Computed values

Calculations on a neutral Si vacancy (site 1 of 4) in Sr5Ca3Si4 [Pm] (24-atom cell) with r2SCAN+D3(BJ)-ATM yield a calculated widest gap near the Fermi level of 0.562 eV and a calculated gap between filled and empty levels of 0.029 eV. With hybrid DFT (HSE06), we obtain for the (110) surface of Zr4MnRh3 [P4/mmm] (4.6 Å film) a work function of 3.7 eV. Calculations on YHOS [P21/m] with MS-PBEl yield a formation energy of -2.1 eV/atom. Calculations on Mn5FeGe3 [P6_3/mcm, #193] with SCAN+rVV10 yield a density of states within about 0.4 eV of the Fermi level of 0.596 states/eV per atom, a spin polarisation near the Fermi level of -43.23 % and a largest spin moment on one atom of 3.469 μB. Calculations on NaAg4Cl5 [I4/mmm, #139] with DFT (PBEsol) yield a volume of 20 Å³/atom. With r2SCAN+SOC, we obtain for La2AuGe [Fm-3m] (remark: doubtful: it includes the strain energy of another functional's geometry) a formation energy of -0.8 eV/atom. Calculations on the (110) surface of Co2Pt3 [I4/mmm] (3.8 Å film) with hybrid DFT (HSE06) yield a density of states within about 0.2 eV of the Fermi level of 0.358 states/eV per atom, a spin polarisation near the Fermi level of -23.83 % and a largest spin moment on one atom of 2.550 μB. Calculations on a freestanding sheet of SnPt2Se6 [P-31m, #162] (1 monolayer) with optB88-vdW yield an electron affinity of 4.5 eV. With DFT (PBEsol), we obtain for Sc3Sn [Pm-3m] a density of states within about 0.2 eV of the Fermi level of 1.967 states/eV per atom and a mean Fermi velocity of 1.933 10⁵ m/s. Calculations on a (101)-oriented NiCu2Al3 surface [P4/mmm, #123] (11.2 Å thin film) with DFT (r2SCAN) yield a surface energy of 1.7 J/m2. Calculations on substitutional tellurium on the arsenic site (Te_As) (next to 4 In) in In3Ga2As2Sb3 [R3m, #160] (1 of 8 replaced) with hybrid DFT (HSE06) yield a calculated gap between filled and empty levels of 0.000 eV. With PET-OMat-S+D3(BJ) (machine-learned potential), we obtain for substitutional gallium on the germanium site (Ga_Ge) in wurtzite-stannite Cu2CdGeS4 [Pmn2_1, #31] (1 of 4 replaced) a substitution energy of -0.7 eV. Calculations on a neutral H interstitial in NbCo4Ag [F-43m] (24-atom cell) with hybrid DFT (HSE06) (remark: doubtful: the cells may be in different spin or electronic states, so their differences needn't come from the stated change) yield a density of states within about 0.4 eV of the Fermi level of 0.343 states/eV per atom and a spin polarisation near the Fermi level of -9.28 %. With DFT (PBEsol), we obtain for a (100)-oriented Ti2WB2 surface [P4/mbm, #127] (9.0 Å thin film) a work function of 3.9 eV. With DFT (PBEsol), we obtain for a neutral Sn vacancy (site 1 of 2) in CdSnSe2 [P-1] (24-atom cell, from the pure elements) (remark: doubtful) a formation energy of 0.9 eV. Calculations on Cs substituting for Rb in Rb2Ag2ZrSe2Te2 [C2] (1 in 8) with DFT (r2SCAN) yield a substitution energy of -0.1 eV. With hybrid DFT (HSE06), we obtain for K2AgCuF6 [I4/mmm, #139] a density of states within about 0.4 eV of the Fermi level of 0.242 states/eV per atom. With r2SCAN+D3(BJ), we obtain for V2O5 [P2_1/c, #14] a mean spacing of the layers of 3.724 Å. Calculations on a (10-10)-oriented Mn2Ge surface [P6_3/mmc, #194] (10.7 Å thin film) with hybrid DFT (HSE06) yield a density of states within about 0.2 eV of the Fermi level of 0.347 states/eV per atom, a spin polarisation near the Fermi level of -19.78 % and a largest spin moment on one atom of 4.136 μB. Calculations on a neutral zirconium-on-scandium antisite (Zr_Sc) in ScZr4Zn5 [P4/mmm, #123] (periodic cell with 40 atoms) with DFT (r2SCAN) yield a mean outward shift of the defect site's first shell of neighbours of 0.019 Å and a largest shift of a host atom of 0.023 Å. Calculations on a (110)-oriented NbRuNiAl surface [F-43m, #216] (6.4 Å thin film) with BLYP yield a work function of 3.7 eV. With DFT (PBEsol), we obtain for Ti2TaRu6Al3 [P-3m1] a bulk modulus of 238 GPa. With MACE-MPA-0 (machine-learned potential), we obtain for a neutral hafnium monovacancy (v_Hf) (site 2 of 2) in Hf4VC5 [I4/mmm, #139] (50-site supercell, all Δμ = 0 relative to the elemental phases) a formation energy of 7.4 eV. Calculations on substitutional zinc on the gallium site (Zn_Ga) (4-fold site) in Ga4AlN3P2 [C2, #5] (1 of 12 replaced) with DFT (PBEsol) (remark: doubtful: the moment doesn't fit the electron count, so bands are partly filled on this k-mesh) yield a net spin moment of the cell of 0.783 μB and a largest spin moment on one atom of 0.162 μB. With hybrid DFT (HSE06), we obtain for a (100)-oriented Ba2Au2Sn surface [Immm, #71] (9.5 Å thin film) (remark: doubtful: it includes the strain energy of another functional's geometry) a surface energy of 0.6 J/m2. With GW (G0W0@r2SCAN), we obtain for a freestanding sheet of Re2SSe2Te [P-1, #2] (1 monolayer) a calculated band gap of 2.1 eV. Calculations on MgBeZn2Te4 [P3m1, #156] with DFT (r2SCAN) yield a calculated band gap of 2.2 eV. With hybrid DFT (HSE06), we obtain for a (010)-oriented La5CoAu2 surface [Pbam, #55] (12.4 Å thin film) a work function of 2.6 eV. Calculations on a (100)-oriented Ru2Rh3Pt4 surface [C2/m, #12] (5.5 Å thin film) with DFT (PBEsol) yield a work function of 5.1 eV. Measurements on undoped SrHfO3 (cubic perovskite, Pm-3m) find a band gap of 6.1 eV. Calculations on substitutional potassium on the strontium site (K_Sr) in tetragonal SrHfO3 (1 of 6 replaced) with HISS yield a calculated widest gap near the Fermi level of 6.166 eV, a calculated gap between filled and empty levels of 0.000 eV, a net spin moment of the cell of 1 μB and a largest spin moment on one atom of 0.117 μB. With DFT (r2SCAN), we obtain for Cu2HgSiSe2Te2 [Fmm2, #42] a formation energy of -0.2 eV/atom. With HSE12s, we obtain for a (001)-oriented ZrTiSi surface [I4/mmm, #139] (22.0 Å thin film) a calculated band gap of 0.0 eV.